Simulation summary

formula & symmetry & case & theory & result \\
\hline
Nb2RuC & P63/mmc & - & PBEsol & C$_{33}$ 467.9 GPa; C$_{44}$ 60.52 GPa; VRH Poisson's ratio 0.349; aggregate compressional wave velocity V$_P$ 6.374 km s⁻¹; shear sound speed (polycrystalline) 3.066 km s⁻¹; Debye temperature from elastic constants 430.6 K \\
2H-SnS$_2$ & No. 164 & (0001) biaxial strain, ε$_∥$ = +1.5%, ε$_⊥$ = 0 & LDA & m$_h$* (harmonic average over directions) 0.414 m₀; strain energy 5.031 meV/atom; mean in-plane stress σ$_∥$ (positive = tensile) 2.405 GPa \\
NbSiC & No. 129 & - & r²SCAN & DOS within ~0.2 eV of E$_F$ 0.443 states/eV per atom; Drude plasma energy ħω_p averaged over directions 8.347 eV; free-carrier plasma energy in the ab plane 6.976 eV; Drude plasma energy ħω_p along the c axis 10.57 eV; ρ$_{0λ}$ averaged over transport directions 6.151 10⁻¹⁶ Ω m²; basal-plane resistivity scaling figure of merit (ρ$_{0λ}$) 8.558 10⁻¹⁶ Ω m² \\
zinc-blende BeS & - & - & GW (G0W0@PBEsol) & computed lowest direct bandgap 7.146 eV \\